With r²SCAN+U, we obtain for Sc7W3O20 (space group P2/c) a shear modulus G of 72 GPa and a Young's modulus of 191 GPa.
With r²SCAN+U, we obtain for TiBO3 (space group C2/c) (remark: the magnetic order is undecided) a net magnetization of 0.20 μB/atom.
With r²SCAN+rVV10, we obtain for a (1 1 0)-oriented surface of Mg2PdO4 (space group P4122) an E_vac − E_VBM of 5.76 eV.
Calculations on a (3 3 1)-oriented surface of LiTiPt2 (space group Fm-3m) with PBEsol yield an E_vac − E_F of 4.19 eV.
With r²SCAN, we obtain for Co3NiSi4 (space group P1) a shear modulus G of 103 GPa and a Young's modulus of 268 GPa.
Calculations on a (1 2 1)-oriented surface of Ag2HgSiO4 (space group I-4) with r²SCAN yield a surface energy of 0.57 J/m^2.
With r²SCAN, we obtain for CaLaLuO2F4 (space group P3m1) a density ρ of 6.15 g/cc and a cohesion energy of 6.28 eV atom⁻¹.
With r²SCAN, we obtain for Ni3P-type Ta3Ge a net magnetization of 0.00 μB/atom.